Calculated properties

Task: estimate the PBE+D3(BJ) result for AlB5N5As [Cm, no. 8].
Answer: average distance from the As site to the atoms in its nearest-neighbour shell 2.056 Å

Task: estimate the PBE+D3(BJ) result for As4OSe4Te [Cm].
Answer: average distance from the As site to the atoms in its nearest-neighbour shell 2.626 Å